Crystal, Space group, Functional, N(E) within ~0.4 eV of EF [states/eV per atom]
TiPdGe, Pnma, SCAN, 0.413